{"formula": "RuSi", "sg": "Pm-3m", "case": "Cr on Si's site, rich limits set by the pure elements or spontaneous vacancies, ignoring other compounds", "xc": "PBEsol on r2SCAN geometries", "remark": "not checked against measurements", "Cr impurity formation energy in the Ru-rich limit, referenced to bulk Cr [eV]": 0.34, "Cr impurity formation energy in the Si-rich limit, referenced to bulk Cr [eV]": 1.26}
{"formula": "cubic Ni3Al", "sg": "Pm-3m", "case": "V_Ni–He complex, He surrounded by 4 Al and 8 Ni, including the cost of creating the vacancy, relative to gas-phase He and pure elemental Ni", "xc": "r2SCAN+rVV10 on rescaled r2SCAN geometries", "remark": "not checked against measurements; run without spin, though r2SCAN would give the crystal moments", "E_sol (no ZPE) [eV]": 3.81, "energy of solution corrected for zero-point vibrations using r2SCAN frequencies [eV]": 3.90}
{"formula": "cubic PtAl2", "sg": "Fm-3m", "case": "Os_Al, element-rich limits at μi = μi(pure element) or where a vacancy formation energy reaches zero, other compounds neglected", "xc": "r²SCAN", "remark": "not checked against measurements", "Os impurity formation energy in the Pt-rich limit, referenced to bulk Os [eV]": 1.25, "Os impurity formation energy in the Al-rich limit, referenced to bulk Os [eV]": 2.70}
{"formula": "cubic RuTi", "sg": "Pm-3m", "case": "Rh_Ti, element-rich limits at μi = μi(pure element) or where a vacancy formation energy reaches zero, other compounds neglected", "xc": "optB86b-vdW on r2SCAN geometries", "remark": "not checked against measurements", "Rh impurity formation energy in the Ru-rich limit, referenced to bulk Rh [eV]": 0.87, "Rh impurity formation energy in the Ti-rich limit, referenced to bulk Rh [eV]": 2.40}
{"formula": "an extra Ag atom in porous organosilicate glass (SiCOH) with two methyl groups to three Si", "case": "charge 0, mean over cells' lowest sites", "xc": "HSE06 on r2SCAN geometries", "remark": "not checked against measurements; the glass is a bond-switching model", "solution energy relative to a free Ag atom [eV]": 0.05}
{"formula": "interstitially incorporated Pt in amorphous InGaZnO4", "case": "+3 charge state, Fermi level at the middle of the gap, averaged over supercells using the most stable site in each", "xc": "r²SCAN", "remark": "not checked against measurements; a learned potential made the glass", "insertion energy relative to bulk Pt [eV]": 0.94, "solution energy relative to a free Pt atom [eV]": -4.73}
{"formula": "cubic CoSi2", "sg": "Fm-3m", "case": "Ga_Co, element-rich limits at μi = μi(pure element) or where a vacancy formation energy reaches zero, other compounds neglected", "xc": "optB86b-vdW on r2SCAN geometries", "remark": "not checked against measurements", "Ga impurity formation energy in the Co-rich limit, referenced to bulk Ga [eV]": 2.32, "Ga impurity formation energy in the Si-rich limit, referenced to bulk Ga [eV]": 0.98}
{"formula": "a-Zr2Al2O7", "case": "one H2 molecule, energetically preferred site in one glass model, centered 2.38 Å from the nearest atom of the unperturbed network, closest approach H–O at 2.11 Å", "xc": "PBE0-D3(BJ) on r2SCAN+rVV10 geometries", "remark": "not checked against measurements; a learned potential made the glass; for the intact gas, which may also react with the glass", "E_sol (vs. free gas, < 0 if bound) [eV]": 0.04}
{"formula": "an extra Au atom in organosilicate glass (SiCOH) with CH2 as a quarter of its bridges", "case": "charge +2, Fermi level at mid-gap, mean over cells' lowest sites", "xc": "r²SCAN", "remark": "not checked against measurements; the glass is a bond-switching model; charge or spin leaves the guest in some cells", "insertion energy relative to bulk Au [eV]": 6.79, "solution energy relative to a free Au atom [eV]": 3.36}
{"formula": "hexagonal ZrB2", "sg": "P6/mmm", "case": "La_Zr, element-rich limits at μi = μi(pure element) or where a vacancy formation energy reaches zero, other compounds neglected", "xc": "r²SCAN", "remark": "not checked against measurements; may not be converged with the cell's size", "La impurity formation energy in the Zr-rich limit, referenced to bulk La [eV]": 4.29, "La impurity formation energy in the B-rich limit, referenced to bulk La [eV]": 1.09}
{"formula": "interstitial Ag atom in organosilicate glass (SiCOH) with a single methyl group per Si", "case": "+1 charge state, Fermi level at the middle of the gap, averaged over supercells using the most stable site in each", "xc": "r²SCAN", "remark": "not checked against measurements; the glass is a bond-switching model", "insertion energy relative to bulk Ag [eV]": 2.24, "solution energy relative to a free Ag atom [eV]": -0.63}
{"formula": "cubic ZrC", "sg": "Fm-3m", "case": "Ge_C, element-rich limits at μi = μi(pure element) or where a vacancy formation energy reaches zero, other compounds neglected", "xc": "r²SCAN", "remark": "not checked against measurements", "Ge impurity formation energy in the Zr-rich limit, referenced to bulk Ge [eV]": 1.66, "Ge impurity formation energy in the C-rich limit, referenced to bulk Ge [eV]": 2.81}
{"formula": "Au", "sg": "Fm-3m", "case": "Ir on Au's site", "xc": "r²SCAN", "remark": "not checked against measurements", "heat of solution of Ir from bulk iridium [eV]": 1.28}
{"formula": "hexagonal WC", "sg": "P-6m2", "case": "Ga_i", "xc": "RPBE on r2SCAN geometries", "remark": "not checked against measurements", "heat of solution of Ga from bulk gallium [eV]": 8.16}
{"formula": "hexagonal TaN", "sg": "P-62m", "case": "Mo_Ta, lowest of the nonequivalent sites, elemental-reference or zero-vacancy-energy bounds for the rich limits, equilibrium with other compounds disregarded", "xc": "RPBE on r2SCAN geometries", "remark": "not checked against measurements; may not be converged with the cell's size", "Mo impurity formation energy in the Ta-rich limit, referenced to bulk Mo [eV]": 1.61, "Mo impurity formation energy in the N-rich limit, referenced to bulk Mo [eV]": -0.35}
{"formula": "tetragonal WSi2", "sg": "I4/mmm", "case": "Pd_W", "xc": "RPBE on r2SCAN geometries", "remark": "not checked against measurements; may not be converged with the cell's size", "solution energy of Pd relative to bulk Pd and bulk W [eV]": 1.74}
{"formula": "trigonal Nb2N", "sg": "P-31m", "case": "Pd_i", "xc": "optB86b-vdW on r2SCAN geometries", "remark": "not checked against measurements; a lower, disordered structure isn't counted", "heat of solution of Pd from bulk palladium [eV]": 5.23}
{"formula": "cubic Ag", "sg": "Fm-3m", "case": "C–vacancy complex, vacancy creation plus C insertion beside 6 Ag, CH4 dissociating to supply C and give off H2", "xc": "r2SCAN+rVV10 on rescaled r2SCAN geometries", "remark": "not checked against measurements; a site further from the vacancy may bind it more", "E_sol (no ZPE) [eV]": 6.21, "energy of solution corrected for zero-point vibrations using r2SCAN frequencies [eV]": 5.62}
{"formula": "cubic HfC", "sg": "Fm-3m", "case": "Pt_i", "xc": "PBEsol on r2SCAN geometries", "remark": "not checked against measurements; it pushes an atom of C off its site", "heat of solution of Pt from bulk platinum [eV]": 6.90}
{"formula": "hexagonal NbN", "sg": "P-6m2", "case": "Rh_i", "xc": "optB86b-vdW on r2SCAN geometries", "remark": "not checked against measurements", "heat of solution of Rh from bulk rhodium [eV]": 9.94}
{"formula": "an extra In atom in hydrogenated amorphous silicon carbonitride (SiCN:H) with 21% H", "case": "charge +2, Fermi level at mid-gap, mean over cells' lowest sites", "xc": "DD-PBE0 on r2SCAN geometries", "remark": "not checked against measurements; the glass is a bond-switching model; the guest binds to a flaw of the glass in some cells; the glass settled further in some cells; charge or spin leaves the guest in some cells", "solution energy relative to a free In atom [eV]": 0.93}
{"formula": "a-ZrSiO4", "case": "one Ne atom, energetically preferred site in one glass model, centered 2.55 Å from the nearest atom of the unperturbed network, closest approach Ne–O at 2.64 Å", "xc": "rev-vdW-DF2 on r2SCAN+rVV10 geometries", "remark": "not checked against measurements; a learned potential made the glass", "E_sol (vs. free gas, < 0 if bound) [eV]": 0.05}
{"formula": "trigonal W2C", "sg": "P-31m", "case": "Be_i", "xc": "r²SCAN", "remark": "not checked against measurements", "heat of solution of Be from bulk beryllium [eV]": 1.68}
{"formula": "cubic TiN", "sg": "Fm-3m", "case": "Ga_Ti, element-rich limits at μi = μi(pure element) or where a vacancy formation energy reaches zero, other compounds neglected", "xc": "optB86b-vdW on r2SCAN geometries", "remark": "not checked against measurements", "Ga impurity formation energy in the Ti-rich limit, referenced to bulk Ga [eV]": 3.50, "Ga impurity formation energy in the N-rich limit, referenced to bulk Ga [eV]": 0.98}